HSE03 run on NbTaO5 in Pm, #6, neutral Ta vacancy, simulation box of 28 atoms finished: theoretical gap between filled and empty levels = 0.185 eV, net spin moment of the cell = 5 μB, largest spin moment on one atom = 0.916 μB
AM05 run on RhYSb in F-43m, #216, (110) facet, t_film = 11.4 Å finished: density of states within about 0.2 eV of the Fermi level = 0.795 states/eV per atom
MACE-MPA-0 (machine-learned potential) run on Sc6N5 in C2/m, #12 (remark: without LO-TO splitting) finished: highest zone-center phonon frequency = 562 cm-1
PBEsol run on Ru2VNb in P4/mmm, #123, (110) facet, t_film = 6.2 Å finished: surface energy = 2.90 J/m2
DD-RSH-CAM run on CoSrO6At in P312, #149, neutral H at an interstitial site, simulation box of 27 atoms (remark: doubtful: differences from other cells or methods may come from unequal k-meshes, smearings or other settings) finished: largest spin moment on one atom = 0.372 μB
HSE06 run on Ge3Si7 in I-4m2, #119, neutral Si vacancy (site 2 of 4), 50-atom supercell, Si-rich conditions (remark: doubtful: it includes the strain energy of another functional's geometry) finished: formation energy = 4.39 eV
HSE06 run on Ga6FeY2 in Fm-3m, #225 (remark: doubtful) finished: formation energy = -0.53 eV/atom
MACE-MPA-0 (machine-learned potential) run on Ti4MgCa3O12 in Pm, #6 finished: shear modulus (Hill average) = 74.89 GPa, Young's modulus (Hill average) = 190.0 GPa, highest zone-centre vibration of the computed cell = 796.2 cm⁻¹, Poisson's ratio (Hill average) = 0.269, longitudinal speed of sound in a polycrystal = 7.813 km/s, transverse speed of sound in a polycrystal = 4.393 km/s
PBEsol run on orthorhombic InLaO3 in Pnma, #62, Re at the In position, x_Re = 25% finished: net spin moment of the cell = 2 μB
PBEsol run on AgUCsSe3 in Cmcm, #63, (110) facet, t_film = 4.0 Å finished: net magnetic moment = 0.33 μB/atom
HSEsol+SOC run on MgHfZn in P4/nmm, (100) surface, 9.6 Å film (remark: doubtful: it includes the strain energy of another functional's geometry) finished: surface energy = 1.50 J/m2
HSE06 run on cubic NaO3Cl finished: lattice constant a = 6.620 Å, density = 2.437 g/cm³, mean distance to the nearest neighbour = 1.672 Å, shortest distance between two atoms = 1.481 Å; vs lab value: a = 6.58 Å (G0_1 (NaClO3 type), diffraction), density = 2.49 g/cm³ (cubic, single crystal, 298 K)
PBEsol run on Li3Hg2In3Se3S5 in P1 finished: hole mass (harmonic mean over directions) = 0.429 m_e, shear modulus (Hill average) = 14.88 GPa, Young's modulus (Hill average) = 39.82 GPa, highest zone-centre vibration of the computed cell = 373.5 cm⁻¹, energy of mixing from Li3Hg2In3Se8 and Li3Hg2In3S8 in the P-4 structure = 5.490 meV/atom, Poisson's ratio (Hill average) = 0.338
HSE06 run on delta-Ni2Al3 in P-3m1, #164 finished: density of states within about 0.4 eV of the Fermi level = 0.219 states/eV per atom
rev-vdW-DF2 run on Al3Ga7 in C2/m, #12, (100) facet, t_film = 22.2 Å (remark: doubtful) finished: density of states within about 0.2 eV of the Fermi level = 0.354 states/eV per atom
r²SCAN+SOC run on NbHf2VC4 in P-1, #2, Cl at the C position (next to 3 Hf, 1 Nb and 2 V), substitution level 1/16 (remark: doubtful: it includes the strain energy of another functional's geometry) finished: substitution energy = 0.18 eV